Calculated properties

compound, symmetry, case, method, remark, "closest barium–nitrogen distance, charge state +3 [Å]", off-centre displacement of the Ba atom at charge +3 [Å]
ordered Sc0.125Al0.875N, Cm, "substitutional Ba on the Sc site, alloy with ordered site occupancies", r²SCAN, this charge state isn't settled, 2.36, 0.06